Simulation summary

Calculations on Ca2OSe (P4/nmm, tetragonal) with r2SCAN (remark: has imaginary modes) yield a phonon ω_min (imaginary modes negative) of -41 cm⁻¹, a maximum phonon frequency of 544 cm⁻¹ and a maximum ω_LO(Γ) of 544 cm⁻¹.

With r2SCAN, we obtain for ullmannite-type IrSbSe a static dielectric constant of 20.